At the hybrid DFT (HSE06) level, RbFeH4 (space group C2/m) shows a theoretical least direct gap of 0.93 eV.
According to DFT (r2SCAN), tetragonal BaY2Zn3 (space group P4/mmm, #123) has a permittivity at 633 nm (ε1) of -1.4 and a permittivity at 633 nm (ε2) of 17.
According to DFT (r2SCAN), the 193Ir nuclear gamma resonance (NGR) spectrum of trigonal Ca3LaIr8 (space group P3m1, #156) has a mean isomer shift against Ir metal of 1.21 mm/s.
According to r²SCAN+rVV10, monoclinic P4O6Se (space group P2_1/c, #14) has an energy above hull of 149 meV/atom, a cohesive energy of 4.61 eV/atom and a density of 2.82 g/cm³.